AsHgP [P3m1] by mBEEF (remark: doubtful: it includes the strain energy of another functional's geometry) => ΔHf 0.10 eV atom⁻¹
(110) AlMgNi2 surface [Fm-3m], 10.3 Å film by DFT-r2SCAN => E_surf 1.52 J/m2
Cu3Au-type Ni3Pt, arsenic substitutional on platinum, 1 in 8 by OFR2 (remark: doubtful: it includes the strain energy of another functional's geometry) => ΔE_sub -0.16 eV
(001) α-cesium perrhenate surface, 14.7 Å film by WC => IP 7.37 eV
full-Heusler Ni2SnTi by r²SCAN+rVV10 => density of states N(E) averaged over approximately EF ± 0.2 eV 0.608 states/eV per atom, average electron speed at the Fermi level 3.333 10⁵ m/s
CaPS3 [P21/c], carbon substitutional on phosphorus, 1 in 8 by SOGGA => net magnetic moment of the simulation cell (spin only) 1 μ_B, highest spin magnetic moment among all atomic sites 0.275 μ_B
Ag2HgSnS2Se2 [Fmm2] by DFT (LDA) => compression modulus 63 GPa
Al2Ba2Ge2Hg3Zn [C2] by BLYP (remark: doubtful: it includes the strain energy of another functional's geometry) => ΔHf -0.56 eV atom⁻¹
GaGeLaPd2 [P4/nmm], neutral palladium vacancy defect (5-fold site), 30-atom cell by DFT-r2SCAN => density of states N(E) averaged over approximately EF ± 0.4 eV 0.648 states/eV per atom
HfPdSi2 [Pmc21], (010) surface, 13.9 Å film by DFT (LDA) => WF 3.14 eV
Ga6As5Sb [P3m1], neutral O interstitial, 36-atom cell, from the pure elements by MACE-MPA-0+D3(BJ) (machine-learned potential) => ΔEf -1.41 eV
Ca3Mg4 [P63/m] by DFT (LDA) => density of states N(E) averaged over approximately EF ± 0.4 eV 0.765 states/eV per atom